Calculated properties

Crystal; Symmetry; System; Functional; Remark; Result
AuIrSe2; R-3m; -; PET-OMat-S (machine-learned potential); -; formation energy per atom -0.21 eV per atom
RbKSe; F-43m; -; DFT (LDA); -; electron band mass 0.30 m_0
ordered Cd0.2Hg0.8S0.2Te0.8; Imm2; -; DFT-PBEsol; -; bulk modulus 45 GPa
NiGaAl; F-43m; -; SevenNet-0 (machine-learned potential); -; minimum optical phonon frequency ω_min at the Γ point (imaginary modes negative) 179.9 1/cm
RbBC; P63/mmc; -; DFT-HSE06; -; formation energy per atom 0.48 eV per atom
Be3HgS3Se; P3m1; -; BLYP+U; doubtful; "⟨ε∞⟩ 6.441; direction-averaged n(0) 2.538"
TiCu3Al4; P4/mmm; -; DFT-HSE06; -; volume 14.0 Å³ per atom
PbTl2Se2O8; R-3m; -; SevenNet-l3i5 (machine-learned potential); -; volume 17.7 Å³ per atom
MoRuRhSi; I4/mmm; -; MS-PBEl; doubtful: the cell and its end members may not have kept one structure; formation energy referenced to the P4/mmm phases of MoRu2Si and MoRh2Si -30.24 meV/atom
Hf3InN; Pm-3m; -; PET-OMat-S (machine-learned potential); -; "longitudinal sound speed in the polycrystalline material 3.758 km s⁻¹; polycrystalline transverse sound velocity 1.429 km s⁻¹; elastic-constant Debye temperature TD 184.8 K"
cubic perovskite SrSiO3; -; -1.6% uniaxial deformation along [110]; DFT-HSE06; -; calculated VBM–CBM gap 4.74 eV
LaAuSe2; C2/m; -2% (001) biaxial strain; DFT-PBEsol; -; minimum optical phonon frequency ω_min at the Γ point (imaginary modes negative) 21.12 1/cm
Mg2Zn3S5; Imm2; -; DFT-r2SCAN; -; "minimum optical phonon frequency ω_min at the Γ point (imaginary modes negative) 67.51 1/cm; direction-averaged lattice contribution to the thermal conductivity at 300 K 14.01 W/m·K; lattice thermal conductivity (κxx + κyy + κzz)/3 at 300 K with one isotope per element 14.53 W/m·K"
Sn3Si2; Imm2; +1% uniaxial strain along [010], other dimensions held; SevenNet-l3i5 (machine-learned potential); -; "E_strain 0.693 meV/atom; uniaxial stress σ (positive in tension) 0.758 GPa"
Zr4O; Pm-3m; -; DFT-PBEsol; without LO-TO splitting; maximum zone-center phonon frequency (no LO-TO splitting) 469 1/cm
zinc-blende Si0.5Ge0.5; -; external pressure of 3 GPa; DFT-PBEsol; -; "Voigt-Reuss-Hill Poisson ratio ν_VRH 0.241; longitudinal sound speed in the polycrystalline material 6.511 km s⁻¹; polycrystalline transverse sound velocity 3.803 km s⁻¹; elastic-constant Debye temperature TD 458.6 K"
CuGaCl4; I-4; -2% biaxial strain in the (001) plane; DFT-PBEsol; without LO-TO splitting; maximum zone-center phonon frequency (no LO-TO splitting) 351 1/cm
ordered Si0.25Ge0.75; R3m; -; r2SCAN+rVV10; -; volume 21.9 Å³ per atom
LaYCo; Immm; -0.8% uniaxial deformation along [100]; DFT-PBEsol; -; volume 24.5 Å³ per atom
Hf5Ga2C3; R-3m; at 4 GPa; DFT-r2SCAN; -; minimum optical phonon frequency ω_min at the Γ point (imaginary modes negative) 50.93 1/cm
GaAl3BAs5; R3m; -0.75% (0001) biaxial strain; DFT (LDA); -; calculated VBM–CBM gap 0.29 eV
L12 Pt3Ag; -; +1.6% [001] uniaxial strain, lateral dimensions fixed; WC; doubtful; density of states N(E) averaged over approximately EF ± 0.2 eV 0.963 states/eV per atom
wolframite-type ScNbO4; P2/c; +3% (001) biaxial strain; DFT-r2SCAN; -; static dielectric constant κ 26.0
MoPt3; P63/mmc; -; r2SCAN+rVV10; -; volume 15.1 Å³ per atom